First-principles data

orthorhombic V5Si in Cmmm
functional: r2SCAN
lowest optical phonon at the zone centre (negative if imaginary): 145.0 cm⁻¹

La3YO8 in Cm
functional: HSE06
lowest optical phonon at the zone centre (negative if imaginary): 106.0 cm⁻¹

Ba2Cd2P2O in I4/mmm, on the lattice of Ba2Sr2P2O
functional: PBEsol
lowest optical phonon at the zone centre (negative if imaginary): -60.99 cm⁻¹

tetragonal CaInN in P4/nmm
functional: HSE06
lowest optical phonon at the zone centre (negative if imaginary): 101.4 cm⁻¹

trigonal LaInSi2 in P-3m1
functional: HSE06
lowest optical phonon at the zone centre (negative if imaginary): 61.00 cm⁻¹

tetragonal MnPt8 in I4/mmm
functional: PBEsol
lowest optical phonon at the zone centre (negative if imaginary): 98.55 cm⁻¹

cubic MgY3S in Pm-3m
functional: LDA
lowest optical phonon at the zone centre (negative if imaginary): 96.69 cm⁻¹

monoclinic Pd4AuSn in C2/m, uniaxial [001] strain of -1.5%
functional: r2SCAN
lowest optical phonon at the zone centre (negative if imaginary): 92.59 cm⁻¹